Within r2SCAN with HSE06 band edges, BaGaSnH (barium gallium tin hydride) in P3m1, trigonal is found to have a p-type pinning level above the valence band edge of 0.19 eV.
MnAlSi (manganese aluminum silicide) in I4mm, tetragonal was studied in r2SCAN with HSE06 band edges, where its p-type pinning level above the valence band edge equals 0.86 eV and its n-type Fermi-level limit below the conduction band edge equals 0.55 eV.
Within r2SCAN with HSE06 band edges, baddeleyite-type NbON in P21/c is found to have a p-type pinning level above the valence band edge of 2.44 eV and an n-type Fermi-level limit below the conduction band edge of -0.47 eV.